DFT results

Formula & Space group & Case & Method & Remark & Result \\
\hline
NiCrF6 & R-3 & - & r2SCAN+U & - & per-axis rms displacement of Ni atoms from equilibrium at 0 K 0.041 Å; per-axis rms displacement of Cr atoms from equilibrium at 0 K 0.038 Å; per-axis rms displacement of F atoms from equilibrium at 0 K 0.062 Å \\
monoclinic Cu2SiS3 & Cc & - & r2SCAN + spin-orbit coupling & - & intrinsic carrier density at 900 K 9.7e+15 cm⁻³ \\
As1 Au1 O3 & C2/m & holes & HSE06 + spin-orbit coupling & - & thermoelectric power at 300 K and a carrier density of 1e+18 cm⁻³ 478 μV K⁻¹; thermoelectric power at 300 K and a carrier density of 1e+19 cm⁻³ 288 μV K⁻¹; thermoelectric power at 300 K and a carrier density of 1e+20 cm⁻³ 114 μV K⁻¹; thermoelectric power at 300 K and a carrier density of 1e+21 cm⁻³ 29 μV K⁻¹ \\
niobium dioxide (NbO$_{2}$) & P2$_{1}$/c & - & HSE06 + spin-orbit coupling & - & Seebeck coefficient along the maximum-conductivity direction at zero doping and T = 600 K -942 μV K⁻¹; Seebeck coefficient along the maximum-conductivity direction at zero doping and T = 900 K -663 μV K⁻¹; Seebeck coeff. (intrinsic, 2nd most conductive direction, 600 K) -849 μV K⁻¹; Seebeck coeff. (intrinsic, 2nd most conductive direction, 900 K) -631 μV K⁻¹; Seebeck coefficient S of the undoped material at 600 K along the principal axis of lowest conductivity -91 μV K⁻¹; Seebeck coefficient S of the undoped material at 900 K along the principal axis of lowest conductivity -138 μV K⁻¹ \\
C15 HfW$_{2}$ & - & - & r2SCAN meta-GGA & - & highest phonon energy ħω_max 33 meV \\
Cu1 Na1 S3 Zr1 & Cmcm & electrons & r2SCAN + spin-orbit coupling & The undoped crystal's own electrons and holes change the coefficient by 10 μV/K or more up to 10¹⁸ per cm³ at 600 K and up to 10¹⁹ at 900 K, and the second set's often at heavier doping and lower temperature too. Those values hang on the gap, and on giving electrons and holes the same relaxation time. r2SCAN usually makes a gap too narrow. HSE06 gives these bands a gap of 1.40 eV & thermoelectric power at 900 K and a carrier density of 1e+18 cm⁻³ -127 μV K⁻¹; thermoelectric power at 900 K and a carrier density of 1e+19 cm⁻³ -475 μV K⁻¹; thermoelectric power at 900 K and a carrier density of 1e+20 cm⁻³ -333 μV K⁻¹; thermoelectric power at 900 K and a carrier density of 1e+21 cm⁻³ -135 μV K⁻¹ \\
Zn2WO4 & C2/c & - & r2SCAN+U & - & per-axis rms displacement of Zn atoms from equilibrium at 0 K 0.050 Å; per-axis rms displacement of W atoms from equilibrium at 0 K 0.028 Å; per-axis rms displacement of O atoms from equilibrium at 0 K 0.057 Å \\
wurtsalt ZnZrN2 & P3m1 & electrons & r2SCAN + spin-orbit coupling & - & thermoelectric power at 900 K and a carrier density of 1e+18 cm⁻³ -848 μV K⁻¹; thermoelectric power at 900 K and a carrier density of 1e+19 cm⁻³ -650 μV K⁻¹; thermoelectric power at 900 K and a carrier density of 1e+20 cm⁻³ -452 μV K⁻¹; thermoelectric power at 900 K and a carrier density of 1e+21 cm⁻³ -253 μV K⁻¹ \\
yttrium fluoroselenide (YSeF) & P2$_{1}$/m & electrons & HSE06 + spin-orbit coupling & - & thermoelectric power at 600 K and a carrier density of 1e+18 cm⁻³ -663 μV K⁻¹; thermoelectric power at 600 K and a carrier density of 1e+19 cm⁻³ -465 μV K⁻¹; thermoelectric power at 600 K and a carrier density of 1e+20 cm⁻³ -270 μV K⁻¹; thermoelectric power at 600 K and a carrier density of 1e+21 cm⁻³ -90 μV K⁻¹ \\
Li2 S4 Sn1 Sr1 & I-42m & - & r2SCAN meta-GGA & - & Kurtz–Perry effective second-harmonic generation coefficient d$_{KP}$ 6.75 pm/V; largest nonlinear optical coefficient d with fundamental and second harmonic polarised in the same direction 9.22 pm/V; Miller's rule coefficient Δ 0.139 pm/V \\
pyrochlore dysprosium titanate & - & - & r2SCAN meta-GGA & - & per-axis rms displacement of Dy atoms from equilibrium at 0 K 0.039 Å; per-axis rms displacement of Ti atoms from equilibrium at 0 K 0.046 Å; per-axis rms displacement of O atoms from equilibrium at 0 K 0.055 Å \\
copper zinc silicon sulfide (Cu$_{2}$ZnSiS$_{4}$) & Pc & - & r2SCAN meta-GGA & signs depend on the cell's orientation & r$_{62}$ -0.49 pm/V; r$_{53}$ -0.33 pm/V; r$_{31}$ -0.31 pm/V; r$_{33}$ -0.22 pm/V \\
Ca2Ge & Pnma & electrons & HSE06 + spin-orbit coupling & - & thermoelectric power at 600 K and a carrier density of 1e+18 cm⁻³ -502 μV K⁻¹; thermoelectric power at 600 K and a carrier density of 1e+19 cm⁻³ -312 μV K⁻¹; thermoelectric power at 600 K and a carrier density of 1e+20 cm⁻³ -169 μV K⁻¹; thermoelectric power at 600 K and a carrier density of 1e+21 cm⁻³ -76 μV K⁻¹ \\
Al4 La2 O9 & Pbam & electrons & HSE06 + spin-orbit coupling & - & thermoelectric power at 600 K and a carrier density of 1e+18 cm⁻³ -634 μV K⁻¹; thermoelectric power at 600 K and a carrier density of 1e+19 cm⁻³ -438 μV K⁻¹; thermoelectric power at 600 K and a carrier density of 1e+20 cm⁻³ -256 μV K⁻¹; thermoelectric power at 600 K and a carrier density of 1e+21 cm⁻³ -120 μV K⁻¹ \\
Ga1 In1 S2 Se2 Zn1 & C2 & - & r2SCAN meta-GGA & - & mean on-site force constant Φ$_{ii}$ of Zn 99 N/m; mean on-site force constant Φ$_{ii}$ of In 151 N/m; mean on-site force constant Φ$_{ii}$ of Ga 172 N/m; mean on-site force constant Φ$_{ii}$ of Se 132 N/m; mean on-site force constant Φ$_{ii}$ of S 138 N/m \\
Ca1 Mo1 O6 Sc2 & P1 & - & r2SCAN+U and HSE06 & signs depend on the cell's orientation & piezoelectric strain coefficient d$_{21}$ -0.7 pC/N; piezoelectric strain coefficient d$_{22}$ -0.5 pC/N; piezoelectric strain coefficient d$_{23}$ -0.1 pC/N; piezoelectric strain coefficient d$_{24}$ -5.1 pC/N; piezoelectric strain coefficient d$_{25}$ -1.8 pC/N; piezoelectric strain coefficient d$_{26}$ -6.0 pC/N \\